| formula | symmetry | case | theory | result |
|---|---|---|---|---|
| Sc2PbSnO6 | R-3 | - | DFT-PBEsol | lowest optical phonon at the zone centre (negative if imaginary) 54.10 cm⁻¹; mean electronic relative permittivity 4.962; lattice thermal conductivity across the c axis at 300 K 3.525 W/(m K); long-wavelength refractive index (mean over directions) 2.228; birefringence (extraordinary less ordinary index) -0.190 |
| hexagonal HfMoS2Te2 | P-6m2 | - | rVV10 | lowest optical phonon at the zone centre (negative if imaginary) 21.66 cm⁻¹ |
| tetragonal AgAl2AsSe2 | I-4m2 | - | optB88-vdW | lowest optical phonon at the zone centre (negative if imaginary) 33.43 cm⁻¹ |
| orthorhombic ordered Cd0.25Zn0.75Se0.75Te0.25 | Pmm2 | [010] axis strained uniaxially by +2.4% | DFT-HSE06 | lowest optical phonon at the zone centre (negative if imaginary) 48.15 cm⁻¹ |